With RPBE ΔSCF on r²SCAN+rVV10 geometries, we obtain for a surface Al atom (bonded to 6 Ru and 4 Al, and to Ru of the adsorbate; 0.3 Å below the adsorbate-free surface's top heavy atom) beside intact adsorbed (benzene)(1,3-cyclohexadiene)ruthenium on bare RuAl(110) (coverage 1.00 per nm²) (remark: its lab check passed, but had no case like this; partly dissociated, with a bond stretched by over 18%; at best metastable, as a reacted form is lower) an Al 2p3/2 binding energy shift relative to the substrate peak of -0.14 eV.

With RPBE ΔSCF on r²SCAN+rVV10 geometries, we obtain for an Al atom (in C2H6Al; bonded to 2 C, and to O and 2 Ru of the surface) of reacted AlMe3 (split into C2H6Al (on O and Ru) and CH3 (on Ru)) on (0001) face of ruthenium with 25% of its hcp hollows filled by oxygen in a 2×2 superstructure (surface coverage 0.99 nm⁻²) (remark: not checked against measurements; other products may be lower) a core-level Al 2p3/2 binding-energy shift (relative to Al bonded to 3 C in gaseous AlMe3, after adding the adsorbate-free surface's work function) of -1.37 eV.

With HSE06 ΔSCF on r²SCAN+rVV10 geometries, we obtain for a surface Al atom (bonded to 3 O, and to O of the adsorbate; 0.3 Å above the adsorbate-free surface's top heavy atom) beside intact adsorbed acetic acid on bare α-Al2O3(0001) (coverage 0.73 per nm²) (remark: at best metastable, as a reacted form is lower) an Al 2p3/2 binding energy shift relative to the substrate peak of -0.09 eV.

Calculations on a surface Al atom (bonded to 3 N, and to O of the adsorbate; 0.1 Å above the adsorbate-free surface's top heavy atom) beside intact adsorbed acetylacetone (enol) on bare AlN(10-10) (coverage 1.08 per nm²) with PBEsol ΔSCF on r²SCAN+rVV10 geometries (remark: its lab check passed, but had no case like this; at best metastable, as a reacted form is lower) yield an Al 2p3/2 binding energy shift relative to the substrate peak of 0.85 eV.

With RPBE ΔSCF on r²SCAN+rVV10 geometries, we obtain for a surface Al atom (bonded to 6 Ni and 4 Al, and to Cl of the adsorbate; level with the adsorbate-free surface's top heavy atom) beside reacted Si2Cl6 (split into Cl5Si2 (on Ni) and Cl (on Al and Ni)) on bare, unpassivated (110) NiAl (surface coverage 1.08 nm⁻²) (remark: its lab check passed, but had no case like this; other products may be lower) an Al 2p3/2 binding energy shift relative to the substrate peak of 0.50 eV.

With HSE06 ΔSCF on r²SCAN+rVV10 geometries, we obtain for an Al atom (in C4H10Al; bonded to 2 C, and to O of the surface) of reacted AlEt3 (split into C4H10Al (on O) and C2H5 (on Si)) on amorphous SiO₂ bearing 4.1 silicon-bound CH₃ groups per square nanometer (surface coverage 0.69 nm⁻²) (remark: not checked against measurements; one small patch, and a learned potential made the glass; other products may be lower) a ΔBE(Al 2p3/2) relative to Al bound to 3 C in TEAl vapor of 0.25 eV.

Calculations on an Al atom (in C4H10AlO; bonded to O and C, and to 2 O of the surface) of reacted AlMe2(OiPr) (split into C4H10AlO (on Mo and O) and CH3 (on Mo)) on O(2×1)/Mo(110) with threefold-hollow adsorption at θ_O = 0.5 (surface coverage 0.89 nm⁻²) with PBEsol ΔSCF on r²SCAN+rVV10 geometries (remark: not checked against measurements; other products may be lower) yield a core-level Al 2p3/2 binding-energy shift (relative to Al bonded to O and 2 C in gaseous AlMe2(OiPr), after adding the adsorbate-free surface's work function) of -0.25 eV.

Calculations on an Al atom (bonded to 2 C and Cl, and to O of the surface) of intact adsorbed AlMe2Cl on clean monoclinic HfO₂(1̄11) slab (surface coverage 0.76 nm⁻²) with HSE06 ΔSCF on r²SCAN+rVV10 geometries (remark: not checked against measurements) yield an Al 2p3/2 CLS (reference: Al bonded to 2 C and Cl in AlMe2Cl gas) of -2.03 eV.

With HSE06 ΔSCF on r²SCAN+rVV10 geometries, we obtain for an Al atom (in C2H6Al; bonded to 2 C, and to 2 O of the surface) of reacted AlMe3 (split into C2H7AlO (with OH from the slab, on O) and CH3 (on Si)) on Si(100)-(2×1) with every dimer capped by one OH and one H, the OH groups aligned on one side of the row (surface coverage 0.85 nm⁻²) (remark: not checked against measurements; other products may be lower) an Al 2p3/2 binding energy shift relative to Al bonded to 3 C in gas-phase trimethylaluminum of -1.76 eV.